Calculated properties

crystal, space group, method, remark, mixing energy relative to TiFe2Sn and TiFe2C in the Fm-3m structure [meV/atom]
Ti2Fe4SnC, "P4/mmm, No. 123", RPBE, doubtful: it includes the strain energy of another functional's geometry, 130.9